Simulation summary

[HSE06 on r²SCAN geometries] InGaZnO4 in the amorphous phase, O atom (bonded to 3 In; 3.21 Å from the defect) at an O vacancy holding one H (charge -1; as H on metal; the missing O was bonded to 3 In and 1 Zn; nearest metals Zn at 1.6 Å, In at 2.0 Å, In at 2.3 Å, In at 2.5 Å and Ga at 3.6 Å) (remark: such values missed their lab check; a learned potential made the glass; metals trap two of the electrons, and in HSE06 such forms are almost never as stable as charge +1): quadrupole coupling C_Q of ¹⁷O = 5.25 MHz